| formula | case | method | remark | result |
|---|---|---|---|---|
| amorphous Sn15Ge14Te71 | - | r2SCAN+rVV10 | a learned potential made the glass | density 5.70 g/cm³ |
| amorphous (TiO2)0.658(Ta2O5)0.208(Al2O3)0.134 | - | DFT-r2SCAN | a learned potential made the glass | static dielectric constant 20.848 |
| amorphous (In2O3)0.6(SiO2)0.304(SnO2)0.096 | - | r2SCAN+rVV10 | a learned potential made the glass | density 6.15 g/cm³ |
| amorphous Sn59In41 oxide | - | r2SCAN+rVV10 | a learned potential made the glass | density 6.65 g/cm³ |
| amorphous Al35Hf35Zr30 oxide | - | r2SCAN+rVV10 | a learned potential made the glass | density 6.33 g/cm³ |
| amorphous C34Si29H19N18 (2.584 g/cm3) | - | r2SCAN+rVV10 | a learned potential made the glass; this method failed its lab check; its conductivities tend to be low | Allen-Feldman thermal conductivity (600 K) 1.47 W/(m K) |
| amorphous Si33.33O66.67 (at.%) | vanadium incorporated on the Si site | DFT-HSE06 | this method missed its lab check; a learned potential made the glass; HSE06 spreads holes too much in silica | standard deviation over sites of the vertical level above valence band (charge +1 to 0) 0.10 eV; standard deviation over sites of the vertical level above valence band (charge 0 to +1) 0.06 eV; standard deviation over sites of the vertical level above valence band (charge 0 to -1) 0.15 eV; standard deviation over sites of the vertical level above valence band (charge -1 to 0) 0.12 eV; standard deviation over sites of the vertical level above valence band (charge -2 to -1) 0.51 eV |
| amorphous (ZrO2)0.59(HfO2)0.41 | - | r2SCAN+rVV10 | a learned potential made the glass | mean Born charge (Hf) 5.07 e; mean Born charge (O) -2.57 e; mean Born charge (Zr) 5.16 e |
| amorphous (SiO2)0.76(ZrO2)0.24 | - | r2SCAN+rVV10 | a learned potential made the glass; the cells have voids | harmonic heat capacity (500 K) 0.801 J/(g K); harmonic heat capacity (600 K) 0.849 J/(g K) |
| amorphous As40Se60 (at.%) | - | r2SCAN+rVV10 | a learned potential made the glass; this method failed its lab check; its conductivities tend to be low | Allen-Feldman thermal conductivity (600 K) 0.151 W/(m K) |
| amorphous (Ta2O5)0.613(SiO2)0.387 | - | r2SCAN+rVV10 | a learned potential made the glass; this method failed its lab check; its conductivities tend to be low | Allen-Feldman thermal conductivity (600 K) 0.740 W/(m K) |
| amorphous (HfO2)0.56(TiO2)0.297(Al2O3)0.103(Sc2O3)0.04 | - | DFT-r2SCAN | a learned potential made the glass | static dielectric constant 19.796 |